First-principles data

Rb2PdI6 [I4/m] by SevenNet-0 (machine-learned potential) (remark: doubtful) → bulk modulus B_0 9 GPa
rhombohedral Sc₃HfPd₄ [R-3m], (11-20) face, film thickness 9.3 Å by DFT-r2SCAN → mean nearest-neighbour distance 2.708 angstrom, separation of the film's two opposite outermost atomic planes 7.180 angstrom, shortest interatomic distance 2.674 angstrom
monoclinic Ti₂Nb₃N₅ [C2/m], (010) face, film thickness 6.5 Å by DFT-HSE06 (remark: doubtful: it includes the strain energy of another functional's geometry) → surface energy σ 1.45 J m⁻²
orthorhombic Ca₂CuO₃ [Immm], (100) face, film thickness 8.1 Å by DFT-PBEsol → WF 3.34 eV
Sc2Rh4ZnSn [R-3m], In substituting for Zn, 1 in 4 by DFT-HSE06 (remark: doubtful: it includes the strain energy of another functional's geometry) → substitution energy 0.03 eV
tetragonal ZnBr₂ [I-42d], Hg atom occupying a Zn lattice site, 1 in every 10 substituted by DFT-PBEsol → substitution energy 1.22 eV
monoclinic CdZn₃S₃Te [Cm], (010) face, film thickness 4.0 Å by DFT-r2SCAN → calculated minimum direct band gap 3.236 eV
TiPdGe [P-62m], Sb substituting for Pd, 16.7% Sb by v2-sregTM → density of electronic states g(E) within roughly 0.4 eV on either side of the Fermi level 0.711 states/eV per atom
rhombohedral Ag₂Ga₃Al₆ [R-3m], neutral Ga antisite on the Ag site, 44-atom supercell, referenced to the pure elements by PET-OMat-S (machine-learned potential) → formation energy E_f 0.45 eV
tetragonal HfTi₅Zr₂O₂ [I4/mmm] by DFT-PBEsol → E_f -1.13 eV atom⁻¹
Ge3C2 [Imm2], (110) surface, 4.9 Å film by DFT (LDA) → density of electronic states g(E) within roughly 0.2 eV on either side of the Fermi level 0.283 states/eV per atom
tetragonal TbAgTe₂ [P-42₁m], (100) face, film thickness 3.5 Å by DFT-r2SCAN (remark: not the ground state) → electron affinity 5.04 eV
orthorhombic Mg₄La₂PdPt [Amm2] by DFT-PBEsol → bulk modulus B_0 62 GPa
monoclinic Fe₃Pt₂Ni [C2/m] by PET-OMat-S (machine-learned potential) → frequency of the lowest Γ-point optical mode (negative values denote imaginary frequencies) 72.22 cm^-1
monoclinic Na₂Sb₂Se₃S [Pm] by DFT-r2SCAN → E_f -0.73 eV atom⁻¹
trigonal Hf₃FeCo₂ [P-3m1], neutral Fe antisite on the Hf site (next to 7 Co and 1 Fe), 36-atom supercell, referenced to the pure elements by r2SCAN+rVV10 (remark: doubtful: it includes the strain energy of another functional's geometry) → formation energy E_f 1.27 eV